First-principles data

We ran PBEsol ΔSCF on r2SCAN+rVV10 geometries on a surface Ru atom (bonded to 6 Al and 4 Ru, and to N of the adsorbate; 0.1 Å above the adsorbate-free surface's top heavy atom) beside reacted NO (split into N (on Al and Ru) and O (on Al and Ru)) on clean (110) surface of RuAl (at a coverage of 1.00/nm²) (remark: its lab check passed, but had no case like this; its calibration, in a metal, may not carry over; other products may be lower) and found that its core-level Ru 3d5/2 binding energy (from the Fermi level, calibrated to one measured line) is 279.45 eV.

We ran RPBE ΔSCF on r2SCAN+rVV10 geometries on a surface Ru atom (bonded to H and 9 Ru, and to C of the adsorbate; level with the adsorbate-free surface's top heavy atom; one of 4 alike) beside the adsorbed product of the step ZnEt* → Zn* + Et* (earlier: ZnEt2 dissociates at its bond to Et) on bare Ru(0001) (coverage 0.99 per nm²) (remark: its lab check passed, but had no case like this; the product may have lower forms) and found that its core-level Ru 3d5/2 binding energy (from the Fermi level, calibrated to one measured line) is 279.80 eV and its core-level Ru 3d5/2 binding-energy shift (relative to the substrate's own line) is -0.20 eV.